r2SCAN+rVV10 predicts that La4SbAs2 (Cmcm) has a Pugh's ratio B/G of 2.20, a speed of longitudinal sound waves of 3.89 km/s, a shear-wave speed cs of 2.07 km/s, a mean sound speed of 2.31 km/s, a Debye temp. of 216 K and a minimum lattice thermal conductivity of 0.44 W/m-K.

r²SCAN gives MgAu2ZnGa (P3m1) a D(EF) of 0.22 per eV per atom.

r2SCAN+U gives NaCoRhF6 (P312) a mean Na Bader volume of 8.2 Å3, a mean Co Bader volume of 9.4 Å3, a mean Rh Bader volume of 12.2 Å3 and a mean F Bader volume of 14.5 Å3.

r2SCAN+U+rVV10 gives Cu2PdBr8 (C2/m) a V/N of 28.7 Å³ per atom.

r²SCAN gives Au3Sn2Ge2 (C2/m) a ⟨q_Bader⟩(Au) of -0.67 e, a ⟨q_Bader⟩(Sn) of 0.78 e and a ⟨q_Bader⟩(Ge) of 0.22 e.

r²SCAN gives Mg4NiCu (P4/mcc) a V/N of 17.3 Å³ per atom.

r²SCAN predicts that La2Au4GeSi3 (P-4m2) has a V/N of 20.1 Å³ per atom.

r²SCAN gives Ba3Mg7Au4 (C2/m) a V/N of 26.2 Å³ per atom.

r2SCAN+rVV10 gives C18H15Br2Sb (Fdd2) a ⟨q_Bader⟩(C) of -0.09 e, a ⟨q_Bader⟩(Sb) of 1.79 e, a ⟨q_Bader⟩(H) of 0.06 e and a ⟨q_Bader⟩(Br) of -0.58 e.

r²SCAN gives ScPdAu6 (C2/m) an imaginary part of the dielectric constant due to interband transitions at 0.5 eV of 84, an imaginary part of the dielectric constant due to interband transitions at 0.75 eV of 51, an imaginary part of the dielectric constant due to interband transitions at 1 eV of 31, an imaginary part of the dielectric constant due to interband transitions at 1.25 eV of 19, an imaginary part of the dielectric constant due to interband transitions at 1.5 eV of 19 and an imaginary part of the dielectric constant due to interband transitions at 2 eV of 15.

r²SCAN gives ZrTiO4 (I41md) a mean Zr Bader volume of 10.0 Å3, a mean Ti Bader volume of 7.0 Å3 and a mean O Bader volume of 13.2 Å3.

HSE gives Au3In2Sb (Cmcm) a calculated electronic band gap of 0.00 eV.

r²SCAN gives Ca5Ag4Zn (P4/mmm) a Ca 3d projected DOS at the Fermi level (states/eV per Ca atom) of 0.84, an Ag 4d projected DOS at the Fermi level (states/eV per Ag atom) of 0.032 and a Zn 3d projected DOS at the Fermi level (states/eV per Zn atom) of 0.007.

r2SCAN+rVV10 predicts that Tl3Ba2NpS6 (C2/m) has an electric field gradient (EFG) Vzz at barium nuclei of 7.21 ×10²¹ V/m², an EFG asymmetry (Ba) of 0.34, an unsigned quadrupole coupling constant (QCC) of Ba of 41.2 MHz and a highest Ba NQR frequency of 21.0 MHz.

r2SCAN+U gives AuCr3O8 (C2/m) a mh* at 9° from [101] of 1.7 m₀, a mh* at 14° from [10−1] of 3.4 m₀ and a hole effective mass along the b axis of 4.5 m₀.

r²SCAN predicts that europium hafnate pyrochlore has a dE_g/dP of 10.5 meV/GPa, a calculated dE_g/d ln V of -1.79 eV, a calculated rate of change of the minimum vertical gap with the natural logarithm of volume of -1.79 eV, a normalized volume derivative of the magnetic moment, (V/M)(dM/dV) of 0.21 and a modulus of hydrostatic compression of 170 GPa.

r2SCAN + spin-orbit coupling gives YBi2O4At (P4/mmm) a spin splitting of the valence band of 0.00 meV, a spin-splitting parameter α of the valence band of 0.00 eV Å, an energy separation of the spin-split conduction bands of 0.00 meV and a spin-splitting parameter α of the conduction band of 0.00 eV Å.

r²SCAN predicts that PmZnSbO (P4/nmm) (remark: 4f levels left out) has an energy above the ground-state hull of 0.0 meV per atom, a density ρ of 7.05 g/cm3 and a heat of formation with spin-orbit effects included of -1.853 eV/atom.

r2SCAN+rVV10 gives BaYAgTe3 (Cmcm) an elastic stiffness constant C44 of 10.1 GPa, an elastic stiffness constant C55 of 22.9 GPa and an elastic stiffness constant C66 of 32.6 GPa.

r²SCAN gives Mg2AtBr3 (P-3m1) a bandgap (r2SCAN, SOC not included) of 4.28 eV.

r²SCAN gives La2ZnIn3 (Fmmm) an absorption cross section per particle volume (C_abs/V) for a small sphere immersed in water, 400 to 700 nm of 18 μm²/μm³ and an absorption cross section per particle volume (C_abs/V) for a small sphere immersed in water, 700 to 1350 nm of 5.0 μm²/μm³.

r²SCAN gives TiMoSb4 (Cm) a D(EF) of 0.13 per eV per atom.

r2SCAN+U predicts that Ba3ScMo2O9 (Cm) has a Pugh's ratio B/G of 1.65, a speed of longitudinal sound waves of 6.67 km/s, a shear-wave speed cs of 3.86 km/s, a mean sound speed of 4.28 km/s, a Debye temp. of 533 K and a minimum lattice thermal conductivity of 1.4 W/m-K.

r²SCAN predicts that TiPt6Ga (P4/mmm) (remark: metallic, and in good metals electrons carry most of the heat) has a Pugh's ratio B/G of 2.71, a speed of longitudinal sound waves of 4.54 km/s, a shear-wave speed cs of 2.26 km/s, a mean sound speed of 2.53 km/s, a Debye temp. of 306 K and a minimum lattice thermal conductivity of 0.83 W/m-K.